1. CuAlSnSe4 (I-4, #82), +1% biaxial strain in the (001) plane: PET-OMAD-S (machine-learned potential) (remark: without LO-TO splitting) top zone-centre optical mode 340 cm-1
2. V3Co6Zn2Ga (Immm): PBEsol cell volume per atom 11.3 Å3/atom
3. MgCdS2 (Pm): HSE06 (remark: doubtful: it includes the strain energy of another functional's geometry) enthalpy of formation -1.05 eV per atom
4. Mg2Cd4S5Se (Pmm2, #25): BEEF-vdW cell volume per atom 20.8 Å3/atom